Relaxed structures from a DFT study of Mo at the coincidence interface of Rh(111) with bcc Ta(110)

They can include metastable forms and reference structures, such as a clean host or a free molecule. Learned potentials proposed many of the starting structures, and made any amorphous part.

A periodic cell (MoRh83Ta40), relaxed in r2SCAN with the first 22 atoms held:
124
Lattice="-4.0309 6.9817 0 -6.7181 -6.9817 0 -1.6862 0.5122 24.852" pbc="T T T"
Ta -6.962 -2.056 20.617
Ta -7.423 0.761 20.642
Ta -2.049 0.761 20.642
Ta -5.618 4.926 20.617
Ta -9.33 -3.496 20.652
Ta -9.821 -0.754 20.651
Ta -4.446 -0.754 20.651
Ta -10.343 2.073 20.652
Ta -4.969 2.073 20.652
Ta -7.986 3.486 20.652
Rh -5.959 -2.443 22.842
Rh -4.616 4.539 22.842
Rh -7.479 -4.71 22.873
Rh -8.701 -2.368 22.888
Rh -7.414 -0.171 22.936
Rh -8.74 2.199 22.877
Rh -3.366 2.199 22.877
Rh -6.136 2.272 22.873
Rh -7.358 4.614 22.888
Rh -6.07 6.811 22.936
Rh -10.134 -0.016 22.974
Rh -4.759 -0.016 22.974
Rh -7.066 -6.049 0.291
Rh -8.379 -3.721 0.292
Rh -5.704 -3.695 0.267
Rh -9.742 -1.392 0.296
Rh -7.085 -1.361 0.311
Rh -4.367 -1.392 0.295
Rh -1.712 -1.36 0.309
Rh -5.723 0.931 0.293
Rh -8.424 0.98 0.312
Rh -3.049 0.981 0.314
Rh -7.036 3.26 0.293
Rh -4.36 3.287 0.269
Rh -7.055 -4.48 2.472
Rh -8.407 -2.154 2.481
Rh -5.722 -2.154 2.483
Rh -3.03 -2.155 2.479
Rh -9.753 0.174 2.481
Rh -7.068 0.181 2.482
Rh -4.379 0.174 2.48
Rh -1.692 0.179 2.481
Rh -8.402 2.512 2.479
Rh -5.71 2.503 2.476
Rh -3.028 2.513 2.479
Rh -4.376 4.83 2.481
Rh -5.719 -5.256 4.665
Rh -7.06 -2.928 4.666
Rh -4.376 -2.931 4.658
Rh -8.406 -0.601 4.671
Rh -5.718 -0.598 4.666
Rh -3.027 -0.6 4.669
Rh -7.06 1.726 4.669
Rh -4.373 1.729 4.668
Rh -1.685 1.728 4.668
Rh -5.718 4.051 4.673
Rh -3.031 4.052 4.673
Rh -4.375 6.38 4.672
Rh -8.398 -3.695 6.843
Rh -4.372 -1.393 6.836
Rh -7.064 -6.029 6.863
Rh -5.719 -3.716 6.856
Rh -9.743 -1.377 6.866
Rh -7.053 -1.38 6.86
Rh -8.402 0.952 6.864
Rh -5.716 0.953 6.854
Rh -3.029 0.95 6.861
Rh -7.075 3.278 6.851
Rh -4.372 3.267 6.861
Rh -5.714 5.596 6.865
Rh -7.092 -4.459 9.048
Rh -5.698 -2.183 9.028
Rh -7.046 0.157 9.028
Rh -4.385 0.185 9.046
Rh -1.664 0.153 9.042
Rh -4.358 4.809 9.031
Rh -8.404 -2.133 9.062
Rh -3.029 -2.131 9.052
Rh -9.757 0.193 9.056
Rh -8.422 2.5 9.078
Rh -5.734 2.516 9.066
Rh -3.039 2.493 9.088
Rh -5.677 -0.659 11.221
Mo -4.466 1.761 11.177
Rh -4.338 6.312 11.229
Rh -4.291 -2.953 11.325
Rh -7.074 -2.896 11.322
Rh -8.395 -0.508 11.26
Rh -3.042 -0.486 11.272
Rh -7.076 1.679 11.318
Rh -1.718 1.679 11.319
Rh -9.841 1.76 11.349
Rh -5.705 4.07 11.321
Rh -2.962 3.99 11.359
Ta -5.454 -2.74 13.548
Ta -11.346 0.081 13.549
Ta -5.97 0.094 13.549
Ta -7.818 -4.153 13.556
Ta -8.37 -1.427 13.56
Ta -2.991 -1.421 13.564
Ta -8.843 1.387 13.577
Ta -3.466 1.402 13.612
Ta -6.481 2.832 13.563
Ta -4.121 4.233 13.571
Ta -6.341 -4.87 15.941
Ta -9.324 -3.453 15.941
Ta -6.895 -2.08 15.923
Ta -9.852 -0.675 15.921
Ta -4.485 -0.684 15.922
Ta -7.421 0.722 15.932
Ta -2.057 0.725 15.922
Ta -7.984 3.515 15.93
Ta -5.559 4.902 15.931
Ta -4.998 2.117 15.959
Ta -7.82 -4.183 18.285
Ta -5.432 -2.779 18.26
Ta -8.381 -1.383 18.272
Ta -3.007 -1.381 18.276
Ta -11.324 0.013 18.287
Ta -5.947 0.01 18.29
Ta -8.904 1.415 18.281
Ta -3.53 1.418 18.284
Ta -6.476 2.799 18.283
Ta -4.089 4.207 18.267

A slab (MoRh83Ta40), relaxed in r2SCAN with the first 22 atoms held:
124
Lattice="-4.0309 6.9817 0 -6.7181 -6.9817 0 0 0 35.43" pbc="T T F"
Ta -6.312 -4.909 13.519
Ta -3.955 -3.496 13.519
Ta -6.962 -2.056 13.484
Ta -9.821 -0.754 13.518
Ta -4.446 -0.754 13.518
Ta -7.423 0.761 13.509
Ta -2.049 0.761 13.509
Ta -4.969 2.073 13.519
Ta -2.612 3.486 13.519
Ta -5.618 4.926 13.484
Rh -4.709 -4.783 15.744
Rh -7.479 -4.71 15.74
Rh -5.959 -2.443 15.709
Rh -3.366 2.199 15.744
Rh -6.136 2.272 15.74
Rh -4.616 4.539 15.709
Rh -8.701 -2.368 15.755
Rh -3.327 -2.368 15.755
Rh -7.414 -0.171 15.803
Rh -2.039 -0.171 15.803
Rh -10.134 -0.016 15.841
Rh -4.759 -0.016 15.841
Ta -7.837 -4.188 6.5
Ta -5.414 -2.79 6.498
Ta -8.371 -1.395 6.501
Ta -2.997 -1.395 6.501
Ta -5.955 0.002 6.499
Ta -0.58 0.002 6.499
Ta -8.912 1.397 6.505
Ta -3.537 1.397 6.505
Ta -6.493 2.794 6.499
Ta -4.071 4.192 6.497
Ta -6.355 -4.884 8.79
Ta -3.94 -3.489 8.78
Ta -6.897 -2.094 8.787
Ta -9.852 -0.695 8.788
Ta -4.477 -0.695 8.788
Ta -7.429 0.7 8.79
Ta -2.054 0.7 8.79
Ta -5.012 2.097 8.789
Ta -2.597 3.492 8.78
Ta -5.553 4.887 8.787
Ta -7.821 -4.192 11.138
Ta -5.429 -2.787 11.127
Ta -8.379 -1.393 11.138
Ta -3.005 -1.392 11.138
Ta -8.908 1.402 11.144
Ta -3.533 1.403 11.143
Ta -6.478 2.789 11.138
Ta -4.086 4.195 11.127
Ta -5.948 -0.001 11.155
Ta -0.574 -0.001 11.155
Rh -6.078 -5.486 18.035
Rh -7.388 -3.179 17.991
Rh -4.691 -3.205 18.015
Rh -6.055 -0.873 18.022
Rh -8.772 -0.845 18.032
Rh -3.397 -0.845 18.034
Rh -7.409 1.446 18.021
Rh -2.034 1.449 18.015
Rh -4.736 1.495 18.034
Rh -6.045 3.802 17.991
Rh -3.347 3.776 18.015
Rh -4.711 6.107 18.02
Rh -6.056 -3.954 20.206
Rh -7.406 -1.639 20.207
Rh -4.716 -1.639 20.204
Rh -2.031 -1.637 20.209
Rh -8.753 0.696 20.209
Rh -6.064 0.691 20.209
Rh -3.375 0.696 20.205
Rh -0.691 0.692 20.205
Rh -7.397 3.023 20.2
Rh -4.711 3.029 20.202
Rh -2.023 3.021 20.203
Rh -3.374 5.342 20.205
Rh -7.402 -4.737 22.396
Rh -4.711 -4.734 22.404
Rh -8.749 -2.411 22.401
Rh -6.055 -2.409 22.4
Rh -3.369 -2.409 22.402
Rh -10.08 -0.076 22.381
Rh -7.403 -0.085 22.404
Rh -4.723 -0.076 22.383
Rh -2.027 -0.084 22.401
Rh -6.059 2.234 22.381
Rh -3.372 2.244 22.401
Rh -4.718 4.571 22.401
Rh -6.058 -5.513 24.611
Rh -7.401 -3.184 24.611
Rh -4.712 -3.183 24.602
Rh -8.751 -0.861 24.608
Rh -6.055 -0.853 24.611
Rh -3.36 -0.863 24.608
Rh -7.402 1.466 24.613
Rh -4.716 1.47 24.613
Rh -2.031 1.468 24.604
Rh -6.061 3.807 24.611
Rh -3.375 3.794 24.604
Rh -4.727 6.12 24.609
Rh -6.043 -3.941 26.78
Rh -7.403 -1.633 26.78
Rh -4.687 -1.633 26.779
Rh -8.762 0.672 26.785
Rh -6.056 0.696 26.79
Rh -3.353 0.655 26.783
Rh -0.698 0.673 26.784
Rh -7.392 3.039 26.783
Rh -2.034 3.018 26.779
Rh -4.737 3.056 26.782
Rh -3.403 5.347 26.78
Mo -2.029 -1.635 26.868
Rh -7.397 -4.718 28.92
Rh -4.724 -4.747 28.924
Rh -8.736 -2.416 28.925
Rh -6.064 -2.405 28.93
Rh -10.093 -0.085 28.947
Rh -7.403 -0.079 28.925
Rh -4.707 -0.077 28.944
Rh -6.054 2.248 28.943
Rh -3.366 2.248 28.922
Rh -3.361 -2.404 28.956
Rh -2.026 -0.093 28.954
Rh -4.725 4.578 28.956

A slab (MoRh84Ta40), relaxed in r2SCAN with the first 22 atoms held:
125
Lattice="-4.0309 6.9817 0 -6.7181 -6.9817 0 0 0 35.43" pbc="T T F"
Ta -6.312 -4.909 13.519
Ta -3.955 -3.496 13.519
Ta -6.962 -2.056 13.484
Ta -9.821 -0.754 13.518
Ta -4.446 -0.754 13.518
Ta -7.423 0.761 13.509
Ta -2.049 0.761 13.509
Ta -4.969 2.073 13.519
Ta -2.612 3.486 13.519
Ta -5.618 4.926 13.484
Rh -4.709 -4.783 15.744
Rh -7.479 -4.71 15.74
Rh -5.959 -2.443 15.709
Rh -3.366 2.199 15.744
Rh -6.136 2.272 15.74
Rh -4.616 4.539 15.709
Rh -8.701 -2.368 15.755
Rh -3.327 -2.368 15.755
Rh -7.414 -0.171 15.803
Rh -2.039 -0.171 15.803
Rh -10.134 -0.016 15.841
Rh -4.759 -0.016 15.841
Mo -5.005 2.094 4.792
Ta -8.371 -1.394 6.434
Ta -5.935 0.012 6.394
Ta -4.09 4.186 6.394
Ta -7.802 -4.111 6.461
Ta -5.401 -2.83 6.452
Ta -2.995 -1.394 6.454
Ta -0.591 0.045 6.452
Ta -8.941 1.322 6.468
Ta -3.457 1.387 6.583
Ta -6.568 2.805 6.573
Ta -6.355 -4.884 8.775
Ta -3.96 -3.484 8.814
Ta -6.886 -2.085 8.751
Ta -9.862 -0.703 8.752
Ta -4.481 -0.7 8.781
Ta -7.436 0.683 8.781
Ta -2.034 0.695 8.825
Ta -2.588 3.511 8.771
Ta -5.55 4.893 8.78
Ta -5.012 2.098 8.889
Ta -7.818 -4.201 11.136
Ta -5.441 -2.78 11.126
Ta -8.378 -1.392 11.115
Ta -3.006 -1.392 11.14
Ta -8.91 1.414 11.14
Ta -4.084 4.193 11.127
Ta -5.949 0.003 11.155
Ta -0.563 -0.005 11.154
Ta -3.527 1.404 11.162
Ta -6.484 2.791 11.155
Rh -6.077 -5.487 18.036
Rh -7.387 -3.18 17.99
Rh -4.69 -3.206 18.015
Rh -6.053 -0.875 18.019
Rh -8.77 -0.845 18.034
Rh -3.396 -0.845 18.034
Rh -7.407 1.448 18.016
Rh -2.033 1.448 18.016
Rh -4.733 1.495 18.036
Rh -6.044 3.802 17.99
Rh -3.346 3.776 18.016
Rh -4.71 6.106 18.02
Rh -6.054 -3.954 20.204
Rh -7.403 -1.637 20.207
Rh -4.715 -1.638 20.207
Rh -2.029 -1.637 20.207
Rh -8.75 0.695 20.208
Rh -6.063 0.691 20.208
Rh -3.375 0.695 20.208
Rh -0.688 0.692 20.208
Rh -7.394 3.022 20.202
Rh -4.71 3.028 20.204
Rh -2.02 3.022 20.203
Rh -3.372 5.344 20.207
Rh -7.399 -4.735 22.394
Rh -4.71 -4.737 22.398
Rh -8.743 -2.411 22.4
Rh -6.056 -2.411 22.397
Rh -3.369 -2.411 22.4
Rh -10.086 -0.082 22.398
Rh -7.399 -0.083 22.398
Rh -4.712 -0.082 22.397
Rh -2.025 -0.083 22.398
Rh -6.056 2.247 22.394
Rh -3.366 2.245 22.398
Rh -4.712 4.571 22.397
Rh -6.056 -5.511 24.603
Rh -7.399 -3.185 24.604
Rh -4.712 -3.184 24.604
Rh -8.743 -0.857 24.604
Rh -6.056 -0.857 24.604
Rh -3.369 -0.858 24.604
Rh -7.4 1.47 24.602
Rh -4.712 1.47 24.602
Rh -2.025 1.47 24.602
Rh -6.056 3.797 24.604
Rh -3.369 3.798 24.604
Rh -4.713 6.125 24.604
Rh -6.058 -3.961 26.782
Rh -7.402 -1.635 26.783
Rh -4.715 -1.634 26.782
Rh -2.027 -1.635 26.783
Rh -8.745 0.693 26.782
Rh -6.058 0.694 26.781
Rh -3.37 0.693 26.782
Rh -0.683 0.694 26.781
Rh -7.402 3.02 26.783
Rh -4.714 3.02 26.782
Rh -2.028 3.02 26.783
Rh -3.371 5.348 26.782
Rh -7.398 -4.735 28.934
Rh -4.711 -4.734 28.935
Rh -8.741 -2.407 28.935
Rh -6.054 -2.407 28.934
Rh -3.367 -2.407 28.935
Rh -10.085 -0.08 28.934
Rh -7.398 -0.08 28.934
Rh -4.71 -0.08 28.934
Rh -2.024 -0.08 28.934
Rh -6.055 2.247 28.934
Rh -3.367 2.248 28.934
Rh -4.711 4.575 28.934
